HISS+SOC run on GaAgGe5 (P4/mmm, No. 123) finished: N(E) within ~0.2 eV of EF = 0.307 states/eV per atom
DFT (LDA) run on Lu2SiS (R-3m, No. 166) (remark: doubtful: it includes the strain energy of another functional's geometry) finished: ΔHf = -1.4 eV atom⁻¹
HSE12s run on NbTa2VC4 (Cmmm, No. 65) finished: calculated band gap = 0.0 eV
hybrid DFT (HSE06) run on CdBr3 (C2, No. 5) finished: calculated band gap = 3.6 eV